Relaxed structures from a DFT study of an O vacancy near the interface of SiO2 on the polar faces of Al0.25Ga0.75N

They can include metastable forms and reference structures, such as a clean host or a free molecule. Learned potentials proposed many of the starting structures, and made any amorphous part.

A periodic cell (Al20Ga59H6N75O72Si33), relaxed in HSE06:
265
Lattice="11.4786 0 0 -0.4415 11.4701 0 0.8757 -0.6175 24.9292" pbc="T T T"
N 8.492 7.209 0.459
N 2.288 8.842 0.453
N 4.616 11.072 0.597
N 9.389 4.174 0.681
N 6.229 4.908 0.74
N 3.285 5.724 0.725
N 0.151 6.452 0.716
N 5.419 7.943 0.69
N 10.749 9.578 0.845
N 7.773 10.335 0.826
N 1.859 0.411 0.894
N 10.36 1.155 0.942
N 7.212 1.917 0.87
N 1.024 3.402 0.86
N 4.125 2.712 0.972
Ga 8.018 5.435 1.23
Ga 10.286 7.727 1.226
Ga 4.085 9.307 1.215
Ga 6.784 0.096 1.35
Ga 3.735 0.86 1.311
Ga 11.141 4.708 1.342
Ga 1.911 7.039 1.271
Ga 7.213 8.527 1.296
Al 1.043 10.065 1.298
Ga 8.996 2.414 1.408
Ga 2.776 3.987 1.436
Al 5.009 6.186 1.374
Al 9.475 10.868 1.426
Al 0.581 1.666 1.472
Ga 5.902 3.189 1.504
N 8.023 5.47 3.226
N 10.263 7.737 3.207
N 7.149 8.501 3.245
N 4.095 9.241 3.218
N 1.092 9.993 3.21
N 6.764 0.105 3.298
N 3.716 0.87 3.288
N 0.617 1.661 3.33
N 8.96 2.425 3.348
N 11.157 4.706 3.285
N 4.995 6.234 3.275
N 1.963 7.028 3.256
N 9.432 10.81 3.301
N 5.9 3.224 3.413
N 2.796 4.016 3.367
Ga 1.941 0.342 3.875
Ga 10.31 1.141 3.917
Ga 4.112 2.672 3.942
Ga 1.018 3.456 3.946
Ga 9.377 4.231 3.917
Al 6.31 4.995 3.914
Al 3.252 5.767 3.91
Ga 0.154 6.499 3.868
Ga 8.501 7.239 3.882
Al 5.413 8.004 3.858
Al 2.375 8.772 3.884
Ga 10.769 9.516 3.857
Ga 7.647 10.289 3.904
Ga 4.563 11.034 3.911
Ga 7.198 1.89 3.963
N 1.926 0.357 5.822
N 6.313 4.993 5.81
N 3.222 5.777 5.812
N 0.177 6.472 5.843
N 8.508 7.263 5.834
N 5.403 8.043 5.771
N 2.393 8.757 5.811
N 10.762 9.531 5.806
N 10.304 1.133 5.851
N 7.178 1.857 5.896
N 4.102 2.67 5.881
N 0.984 3.466 5.875
N 9.428 4.236 5.863
N 7.607 10.325 5.859
N 4.585 11.024 5.877
Ga 8.968 2.418 6.443
Al 11.171 4.718 6.443
Al 1.918 7.002 6.42
Ga 10.288 7.757 6.441
Al 4.132 9.27 6.446
Ga 1.045 10.048 6.448
Ga 9.413 10.803 6.425
Al 6.752 0.104 6.471
Ga 3.69 0.86 6.466
Ga 0.601 1.643 6.454
Ga 5.885 3.207 6.481
Ga 2.771 3.98 6.451
Ga 8.065 5.483 6.507
Ga 5 6.266 6.498
Ga 7.162 8.524 6.485
N 11.171 4.692 8.326
N 1.922 6.987 8.327
N 6.745 0.126 8.363
N 3.663 0.907 8.418
N 0.633 1.604 8.396
N 8.964 2.406 8.361
N 5.854 3.246 8.435
N 2.801 3.943 8.387
N 10.258 7.779 8.384
N 7.121 8.496 8.449
N 4.167 9.245 8.361
N 1.051 10.112 8.425
N 9.413 10.794 8.357
N 8.019 5.459 8.458
N 5.049 6.263 8.492
Al 4.106 2.696 8.933
Ga 0.108 6.486 8.93
Ga 2.378 8.78 8.921
Al 1.945 0.406 9.008
Ga 10.294 1.123 8.952
Ga 7.196 1.925 9.008
Ga 1.02 3.417 9.018
Ga 9.403 4.185 9.002
Ga 3.267 5.707 9.035
Ga 10.732 9.551 9.022
Ga 7.637 10.3 8.982
Ga 4.549 11.058 9.014
Al 6.307 4.968 9.132
Ga 8.497 7.251 9.093
Al 5.414 8.021 9.151
N 4.074 2.738 10.771
N 10.288 1.137 10.854
N 9.425 4.125 10.91
N 0.147 6.516 10.85
N 2.342 8.731 10.887
N 7.671 10.305 10.895
N 1.973 0.421 10.964
N 7.246 1.925 10.957
N 0.981 3.34 10.961
N 3.192 5.753 11.022
N 8.523 7.247 11.033
N 10.762 9.591 11.011
N 4.521 11.037 10.987
N 6.302 4.941 11.096
N 5.341 8.083 11.137
Al 1.862 6.982 11.194
Ga 1.085 10.086 11.364
Ga 6.775 0.125 11.505
Ga 3.8 1.006 11.484
Al 0.533 1.577 11.528
Al 9.011 2.39 11.529
Ga 11.185 4.698 11.505
Ga 9.398 10.859 11.519
Ga 5.812 3.089 11.567
Ga 2.737 3.91 11.64
Ga 8.15 5.414 11.661
Ga 10.312 7.753 11.72
Ga 7.212 8.553 11.668
Al 3.965 9.352 11.703
Ga 4.968 6.228 11.819
O 5.092 1.963 13.009
O 11.716 1.008 13.148
O 9.3 2.159 13.221
H 2.792 3.78 13.161
O 11.368 5.175 13.239
H 10.539 7.895 13.234
O 3.025 9.663 13.217
O 6.909 -0.119 13.269
O 8.687 5.22 13.372
O 7.566 8.917 13.431
O 4.989 6.039 13.648
O 9.093 11.066 13.636
Si 10.296 1.111 13.913
Si 7.526 10.412 14.003
Si 10.076 5.235 14.185
Si 5.216 2.202 14.631
O 6.364 3.367 14.796
O 3.271 7.596 14.791
Si 3.156 9.193 14.786
Si 4.158 6.267 15.016
O 3.722 2.593 15.111
O 10.213 4.011 15.226
O 3.036 5.108 15.229
O 10.047 6.555 15.157
O 4.535 9.848 15.258
O 5.626 0.937 15.53
O 10.604 1.447 15.458
O 7.059 10.523 15.55
O 1.171 3.159 15.702
Si 2.714 3.639 15.813
O 1.919 9.524 15.791
O 7.728 5.561 15.894
Si 11.076 2.92 16.008
Si 5.521 10.895 15.971
Si 7.128 4.035 16.072
Si 8.922 6.636 16.296
O 5.043 6.441 16.405
O 8.619 8.222 16.602
O 10.918 9.557 16.56
O 8.191 3.01 16.715
Si 0.969 9.309 17.098
O 5.977 4.167 17.202
O 3.051 3.661 17.369
Si 9.512 9.35 17.369
O 5.241 10.702 17.531
O 10.639 2.997 17.579
Si 5.6 5.644 17.736
O 9.468 6.116 17.727
O 8.63 10.676 17.708
O 1.125 7.853 17.857
Si 9.08 2.949 18.076
O 1.357 10.454 18.197
O 6.925 6.203 18.542
Si 3.125 4.46 18.746
O 8.8 1.575 18.845
O 4.417 5.444 18.811
O 10.063 8.941 18.843
O 1.838 5.432 18.887
Si 8.46 5.755 18.942
Si 8.616 0 19.069
O 8.631 4.143 19.095
Si 5.119 10.967 19.115
Si 1.436 6.966 19.207
O 4.609 0.809 19.307
O 7.105 -0.282 19.552
O 3.249 3.252 19.798
O 4.479 9.652 19.845
Si 1.102 10.872 19.763
O 2.706 7.655 19.94
O 2.069 0.934 20.006
Si 3.518 1.699 20.142
Si 10.386 9.915 20.13
O 8.966 6.559 20.248
O 11.644 6.816 20.227
O 9.627 -0.475 20.254
Si 3.273 8.97 20.69
O 2.044 10.015 20.762
Si 10.272 7.164 21.012
O 10.298 8.768 21.279
O 4.194 1.863 21.601
O 5.732 -0.242 22.119
O 3.621 8.576 22.232
O 10.112 6.502 22.525
Si 5.196 1.17 22.635
O 5.346 4.209 23.224
O 6.139 8.656 23.18
O 11.461 4.309 23.286
O 2.752 4.731 23.349
O 1.517 7.334 23.282
O 10.214 1.939 23.377
O 6.407 1.954 23.375
O 8.765 4.102 23.374
O 7.414 6.292 23.388
O 1.557 0.881 23.522
O 8.751 8.376 23.504
Ga 6.011 10.393 23.536
O 8.195 -0.536 23.563
O 4.691 6.617 23.561
Si 8.97 6.793 23.638
Si 2.688 8.377 23.556
O 10.338 10.386 23.638
Ga 7.007 3.726 23.72
Ga 1.184 5.585 23.688
O 2.041 9.877 23.663
O 4.136 0.653 23.822
Si 10.199 3.481 23.792
Si 6.156 7.25 23.844
Ga 11.286 0.624 23.899
Si 4.204 5.09 23.853
Si 8.862 9.887 23.986
Si 2.715 -0.054 24.07
H 8.05 1.27 24.776
H 1.931 2.764 24.766
H 11.578 9.055 24.755
H 5.094 2.135 24.89

A periodic cell (Al40Ga118H12N150O145Si66, charge +2), relaxed in HSE06:
531
Lattice="11.0371 11.4701 0 -11.9201 11.4701 0 0.8757 -0.6175 24.9292" pbc="T T T"
N 2.298 8.845 0.444
N -9.191 8.86 0.449
N -2.976 7.194 0.472
N -3.43 18.662 0.509
N -6.869 11.082 0.573
N 4.629 11.066 0.596
N -2.07 4.163 0.677
N 3.291 5.721 0.724
N 0.164 6.448 0.709
N -6.053 7.949 0.685
N 5.419 7.941 0.693
N -2.517 15.642 0.695
N -5.682 16.375 0.748
N 5.805 16.374 0.75
N 2.853 17.198 0.728
N -0.279 17.927 0.725
N -0.724 9.575 0.841
N -3.702 10.338 0.831
N 7.786 10.323 0.834
N -10.03 11.911 0.827
N -1.16 21.053 0.844
N -1.104 1.137 0.924
N 1.034 3.4 0.854
N 1.434 11.883 0.882
N -1.549 12.618 0.933
N -4.699 13.388 0.864
N 6.787 13.375 0.871
N -7.788 14.17 0.946
N 0.594 14.873 0.86
N 3.694 14.178 0.974
Ga -3.443 5.422 1.244
Ga -1.183 7.723 1.23
Ga -7.384 9.312 1.214
Ga 4.088 9.307 1.229
Ga -1.62 19.199 1.25
Ga -0.325 4.705 1.349
Ga 1.919 7.043 1.277
Ga -4.254 8.525 1.299
Ga 7.212 8.52 1.329
Al -10.426 10.089 1.295
Al 1.05 10.068 1.293
Ga -5.132 11.569 1.345
Ga -8.175 12.33 1.337
Ga 3.302 12.328 1.317
Ga -3.891 16.884 1.272
Ga 1.482 18.512 1.282
Ga -2.466 2.403 1.41
Ga 2.786 3.978 1.44
Al 5.015 6.182 1.388
Al -1.995 10.867 1.43
Al 9.485 10.862 1.447
Ga 6.353 11.561 1.364
Ga -2.91 13.874 1.412
Ga 2.346 15.455 1.44
Ga -0.764 16.176 1.355
Al 4.581 17.654 1.377
Al 0.593 1.665 1.463
Al 0.15 13.133 1.467
Ga -6.013 14.65 1.504
Ga 5.473 14.649 1.506
N -3.44 5.459 3.231
N -1.202 7.729 3.206
N -4.319 8.495 3.244
N -7.375 9.242 3.21
N 4.106 9.234 3.223
N 1.103 9.988 3.204
N -3.89 16.931 3.249
N -1.648 19.205 3.219
N 0.66 21.474 3.201
N 0.628 1.652 3.32
N -0.307 4.698 3.287
N 5.004 6.227 3.283
N 1.974 7.021 3.256
N 7.157 8.495 3.265
N -2.038 10.805 3.302
N 9.441 10.804 3.312
N -5.153 11.572 3.292
N 6.335 11.565 3.305
N -8.198 12.338 3.29
N 3.287 12.332 3.288
N 0.185 13.125 3.326
N -2.952 13.889 3.35
N 8.536 13.884 3.347
N -0.754 16.173 3.293
N 4.565 17.7 3.273
N 1.53 18.499 3.259
N 2.808 4.007 3.365
N -6.016 14.688 3.411
N 5.472 14.685 3.413
N 2.365 15.481 3.368
Ga -2.087 4.22 3.924
Al 3.261 5.759 3.919
Ga 0.166 6.491 3.875
Ga -2.966 7.232 3.881
Al -6.055 8 3.856
Al 5.42 7.996 3.876
Al 2.383 8.766 3.888
Ga -0.699 9.51 3.855
Ga -3.824 10.285 3.903
Ga 7.659 10.283 3.927
Ga -6.907 11.031 3.919
Ga 4.573 11.028 3.922
Ga -9.971 11.812 3.892
Ga 1.509 11.806 3.876
Ga -1.6 12.605 3.92
Ga 9.883 12.604 3.933
Ga 3.683 14.136 3.944
Ga 0.588 14.919 3.948
Ga -2.531 15.69 3.932
Al -5.604 16.455 3.932
Al 5.881 16.457 3.915
Al 2.822 17.232 3.911
Ga -0.278 17.963 3.881
Ga -3.408 18.702 3.904
Al 1.942 20.243 3.883
Ga -1.139 20.983 3.869
Ga 1.031 3.446 3.953
Ga -4.715 13.355 3.968
Ga 6.77 13.353 3.97
Ga -7.798 14.139 3.958
N 3.233 5.763 5.82
N 0.191 6.458 5.845
N -2.96 7.252 5.83
N -6.067 8.037 5.765
N 5.415 8.031 5.785
N 2.405 8.745 5.813
N -0.706 9.521 5.803
N -9.983 11.821 5.83
N 1.496 11.817 5.821
N -5.6 16.451 5.825
N 5.883 16.451 5.807
N 2.791 17.238 5.81
N -0.257 17.933 5.85
N 1.96 20.22 5.807
N -1.146 20.992 5.813
N 0.999 3.452 5.88
N -2.035 4.221 5.867
N -3.865 10.32 5.857
N 7.624 10.315 5.877
N -6.887 11.02 5.879
N 4.6 11.012 5.883
N -1.608 12.597 5.851
N 9.879 12.591 5.863
N -4.736 13.321 5.901
N 6.752 13.316 5.901
N -7.808 14.13 5.892
N 3.674 14.128 5.88
N 0.552 14.927 5.874
N -2.484 15.696 5.875
N -3.399 18.723 5.852
Al 1.93 6.991 6.427
Ga -1.179 7.744 6.434
Al -7.338 9.263 6.442
Ga 1.056 10.037 6.446
Ga -2.057 10.795 6.419
Ga 9.431 10.791 6.449
Ga 2.34 15.438 6.446
Al -0.741 16.177 6.45
Al 1.485 18.462 6.419
Ga 0.615 1.633 6.476
Ga 2.782 3.968 6.469
Al -0.294 4.704 6.451
Ga -3.401 5.469 6.503
Ga 5.009 6.254 6.515
Ga -4.307 8.514 6.477
Ga 7.174 8.513 6.503
Al 4.143 9.259 6.454
Al -5.162 11.569 6.475
Al 6.324 11.564 6.482
Ga -8.222 12.324 6.486
Ga 3.261 12.32 6.466
Ga 0.169 13.104 6.453
Ga -2.946 13.878 6.453
Ga 8.541 13.875 6.455
Ga -6.028 14.667 6.501
Ga 5.456 14.666 6.482
Ga -3.847 16.942 6.525
Ga 4.571 17.726 6.49
Ga -1.619 19.221 6.46
Ga 0.614 21.511 6.455
N -0.291 4.674 8.334
N 1.935 6.973 8.334
N -2.058 10.784 8.35
N -0.744 16.147 8.332
N 1.487 18.438 8.323
N 0.648 1.588 8.418
N 2.815 3.929 8.407
N -1.21 7.763 8.374
N -4.347 8.483 8.44
N -7.303 9.238 8.354
N 4.18 9.23 8.37
N -10.415 10.1 8.42
N 1.061 10.096 8.423
N 9.437 10.776 8.383
N -5.172 11.59 8.37
N 6.32 11.582 8.375
N -8.251 12.367 8.441
N 3.235 12.361 8.418
N 0.198 13.062 8.393
N -2.954 13.864 8.372
N 8.538 13.859 8.372
N 5.425 14.701 8.437
N 2.37 15.395 8.379
N -1.648 19.244 8.405
N -3.445 5.441 8.452
N -6.416 6.249 8.483
N 5.058 6.249 8.51
N 7.135 8.484 8.466
N -6.062 14.705 8.458
N -3.895 16.918 8.478
Ga 0.119 6.472 8.928
Ga 2.391 8.766 8.925
Ga -1.618 12.582 8.949
Al 3.676 14.153 8.928
Ga -0.326 17.938 8.934
Ga 1.941 20.236 8.905
Ga 1.036 3.401 9.038
Ga -2.061 4.17 9.007
Ga -0.741 9.534 9.003
Ga -3.834 10.29 8.966
Ga 7.656 10.287 8.997
Ga -6.924 11.046 9.018
Ga 4.563 11.042 9.017
Al -9.969 11.848 9.039
Al 1.512 11.863 8.995
Ga 9.868 12.58 8.972
Ga -4.72 13.386 9.026
Ga 6.769 13.383 9.015
Al -7.805 14.154 8.968
Ga 0.59 14.874 9.015
Ga -2.51 15.642 9.014
Ga 2.838 17.158 9.016
Ga 3.276 5.694 9.053
Ga -2.97 7.233 9.075
Al -6.058 8.01 9.13
Al 5.881 16.424 9.126
Ga -3.408 18.71 9.111
Ga -1.151 21.01 9.062
Al 5.428 8.007 9.163
Al -5.607 16.424 9.159
N 0.153 6.502 10.846
N -7.835 14.192 10.816
N 3.643 14.191 10.768
N 1.916 20.163 10.846
N -2.037 4.108 10.918
N 2.352 8.721 10.895
N -3.802 10.294 10.878
N 7.695 10.292 10.913
N 1.536 11.874 10.949
N -1.624 12.596 10.853
N 9.864 12.593 10.877
N -2.491 15.578 10.924
N -0.284 17.958 10.86
N 1.002 3.321 10.983
N 3.196 5.741 11.042
N -2.946 7.226 11.011
N -0.716 9.572 10.989
N -6.956 11.02 11.008
N 4.535 11.019 10.995
N -9.938 11.858 10.994
N -4.676 13.383 10.982
N 6.82 13.384 10.965
N 0.553 14.793 10.957
N 2.765 17.195 10.998
N -6.138 8.077 11.121
N 5.36 8.066 11.149
N -5.619 16.395 11.136
N 5.878 16.399 11.093
N -3.38 18.702 11.055
N -1.105 21.046 11.061
Al 1.865 6.972 11.2
Al 1.438 18.423 11.157
Ga 1.079 10.071 11.324
Al 0.552 1.557 11.548
Ga -0.276 4.685 11.506
Ga -10.322 10.046 11.511
Ga -2.07 10.842 11.489
Ga 9.431 10.838 11.523
Ga -5.137 11.574 11.499
Ga 6.347 11.584 11.507
Ga -8.132 12.454 11.5
Ga 3.359 12.454 11.454
Al 0.104 13.034 11.518
Al -2.902 13.843 11.54
Al 8.583 13.847 11.543
Ga -0.724 16.144 11.507
Ga -4.259 8.53 11.621
Ga -6.107 14.536 11.619
Ga 5.381 14.548 11.565
Ga 2.308 15.364 11.634
Ga 2.745 3.903 11.681
Ga -3.309 5.402 11.66
Ga -1.165 7.739 11.705
Ga 7.229 8.54 11.68
Al -7.535 9.33 11.651
Al 3.984 9.329 11.711
Ga -3.763 16.868 11.675
Ga -1.585 19.206 11.735
Ga 4.966 6.222 11.839
Ga 4.532 17.686 11.777
O 4.663 13.455 13.017
O -8.746 9.7 13.125
O -0.172 12.474 13.143
O -6.862 13.408 13.103
O 0.257 1.019 13.182
H 2.815 3.793 13.212
O -0.051 5.169 13.238
H -0.935 7.88 13.218
O 3.096 9.584 13.248
O -2.599 13.609 13.231
O 8.869 13.634 13.243
H 2.361 15.262 13.159
O -4.959 11.352 13.265
O 6.476 11.352 13.276
O -0.56 16.578 13.255
H -1.351 19.317 13.252
O -2.735 5.235 13.37
O -3.862 8.885 13.37
O 7.584 8.92 13.445
O -3.25 16.662 13.399
O -2.341 11.04 13.623
O 4.512 17.542 13.608
O 4.91 6.074 13.683
O 9.112 11.072 13.676
Si -3.897 10.374 13.945
Si -1.591 12.56 13.905
Si 9.868 12.591 13.934
Si 7.542 10.42 14.001
Si -1.345 5.246 14.178
Si -1.852 16.652 14.191
Si 4.786 13.708 14.627
Si -8.45 9.22 14.684
Si -6.701 13.595 14.725
O 2.741 19.098 14.687
Si 3.163 9.197 14.831
O 5.937 14.876 14.78
O -7.021 9.904 14.934
O -5.566 14.772 14.885
O 3.222 7.596 14.972
Si 3.683 17.798 14.959
Si 4.159 6.288 15.09
O 3.305 14.116 15.135
O -1.205 4.023 15.227
O -1.361 6.563 15.156
O -1.865 17.98 15.169
O 4.535 9.854 15.334
O -8.154 14.003 15.331
O -1.734 15.45 15.264
O 2.593 16.63 15.264
O 3.128 5.071 15.449
O -0.85 1.462 15.487
O -4.415 10.397 15.477
O 5.196 12.437 15.523
O -1.283 12.892 15.455
O 7.076 10.539 15.553
O -6.271 12.311 15.623
O 0.736 14.652 15.709
O 1.222 3.146 15.838
O -9.569 9.548 15.842
O 1.896 9.64 15.763
Si -5.963 10.735 15.822
Si 2.277 15.146 15.826
O -3.715 5.616 15.865
O -4.19 16.976 15.945
Si -0.373 2.934 16.034
Si 2.765 3.601 16
Si 5.539 10.929 15.965
Si -0.83 14.365 16.012
Si 6.687 15.576 16.039
Si -4.807 15.456 16.142
O -6.42 6.588 16.302
Si -2.509 6.685 16.264
Si -3.01 18.076 16.275
O 5.13 6.498 16.42
O 8.584 8.223 16.47
O -2.797 8.279 16.521
O -0.582 9.789 16.608
O 7.729 14.533 16.707
O -1.013 21.055 16.712
O -3.757 14.416 16.779
Si 0.96 9.535 17.087
O 5.517 15.766 17.145
Si 0.542 20.862 17.166
Si 9.409 9.345 17.273
Si -1.998 9.439 17.337
O -6.239 10.162 17.312
O -5.959 15.654 17.275
O 2.586 15.17 17.394
O 5.337 10.775 17.546
O -0.848 3.047 17.597
O 3.015 3.619 17.617
O -1.271 14.423 17.587
Si 5.165 17.265 17.637
Si 5.621 5.692 17.749
O -2.004 6.179 17.72
O -2.938 10.732 17.66
O 8.647 10.722 17.676
O -2.474 17.658 17.749
O 1.034 8.102 17.881
O 0.677 19.464 18.014
Si -2.411 3.034 18.053
Si -2.816 14.372 18.101
O -10.138 10.64 18.191
O 1.447 10.67 18.158
O -4.553 6.322 18.473
O 6.933 6.217 18.592
O 1.765 5.703 18.698
Si 2.746 16.043 18.715
O 3.946 17.133 18.678
Si 3.03 4.739 18.763
O 4.397 5.581 18.806
O -1.544 8.977 18.827
Si -6.4 10.578 18.848
O 8.382 13.113 18.843
O -2.228 20.216 18.803
Si -3.045 5.825 18.907
O -7.69 11.597 18.894
O -3.088 13.034 18.936
O 1.402 16.95 18.898
Si -3.461 17.196 18.943
Si -3.478 11.483 19.006
Si 8.171 11.559 18.992
O -2.897 4.207 19.065
Si 5.177 11.022 19.12
O -3.26 15.601 19.084
Si 1.348 7.193 19.188
O -5.07 11.366 19.245
O 4.331 12.394 19.317
Si 0.985 18.453 19.283
Si -9.191 11.225 19.357
O 6.741 11.175 19.579
Si 1.296 11.152 19.705
O -6.808 9.323 19.808
O 4.538 9.704 19.834
O 3.089 14.92 19.81
O 2.633 7.822 19.943
O 1.811 12.667 19.917
O 2.236 1.229 19.955
O 2.975 3.819 20.148
O -0.242 10.949 20.146
Si 3.275 13.35 20.131
O 2.19 19.12 20.105
O 0.119 6.921 20.226
Si 9.682 9.518 20.156
Si -1.461 9.892 20.17
O 9.218 11.002 20.209
O -2.554 6.56 20.253
O -2.797 10.778 20.292
O -2.97 17.922 20.312
O -0.308 18.245 20.274
Si 3.243 2.326 20.488
O -9.143 10.192 20.588
Si -8.096 8.924 20.729
Si 3.293 9.099 20.693
O 2.172 10.256 20.723
Si -1.266 7.168 21.031
Si -1.66 18.427 21.1
O -1.351 8.762 21.301
O -7.429 13.466 21.348
O -1.758 20.093 21.319
O 3.887 13.428 21.614
O -6.186 11.224 22.094
O 5.337 11.243 22.124
O 3.626 8.641 22.219
O -7.822 8.606 22.278
O -1.37 6.489 22.53
Si -6.632 12.669 22.579
O -1.796 17.887 22.615
Si 4.813 12.655 22.659
O 5.345 4.177 23.238
O -5.325 8.644 23.151
O 6.16 8.639 23.159
O 4.922 15.663 23.247
O 0.013 4.288 23.269
O 2.769 4.693 23.333
O 1.564 7.312 23.251
O -5.433 13.441 23.31
O -0.421 15.763 23.301
O 2.33 16.209 23.34
O 1.085 18.818 23.275
O 1.527 0.884 23.443
O -1.259 1.934 23.359
O -2.686 4.116 23.379
O -4.061 6.275 23.393
O 7.403 6.266 23.408
O -1.707 13.413 23.388
O 6.025 13.417 23.417
O -3.12 15.608 23.396
O 4.692 6.606 23.542
O 8.779 8.325 23.527
O -2.73 8.354 23.543
Si 2.699 8.388 23.549
Ga -5.458 10.376 23.523
O 7.773 10.878 23.528
O 1.123 12.359 23.518
O -9.411 9.915 23.606
O -1.144 10.379 23.626
Ga 6.016 10.377 23.551
O 10.335 10.356 23.59
O -3.724 10.918 23.555
O -7.862 12.297 23.62
O 4.262 18.084 23.554
Si 2.249 19.865 23.584
Ga 1.204 5.575 23.692
Si -2.506 6.77 23.659
O 2.029 9.879 23.659
Ga -4.885 15.229 23.737
Ga 6.592 15.207 23.74
Ga 0.772 17.055 23.713
Si -2.963 18.208 23.715
Si -1.26 3.475 23.792
Si -5.311 7.247 23.841
O 3.705 12.126 23.792
Si -1.695 14.952 23.813
Ga -0.209 0.598 23.891
Si 4.211 5.08 23.863
Si 6.151 7.245 23.852
Ga -0.627 12.086 23.886
Si 3.78 16.557 23.858
Si 8.874 9.848 24.005
Si -2.613 9.877 23.993
Si -9.199 11.463 24.005
Si 2.284 11.422 24.058
H 1.936 2.775 24.761
H 0.101 9.057 24.752
H -3.849 12.743 24.77
H 7.613 12.736 24.777
H 1.498 14.235 24.766
H -0.344 20.526 24.754
H -6.844 13.597 24.864
H 4.661 13.607 24.893
